Crystal	Symmetry	System	Method	Magnetization M [μ_B/atom]
Sr2Fe2OS2Cl2	I4/mmm	-1% uniaxial strain along [001]	r2SCAN+rVV10	0.89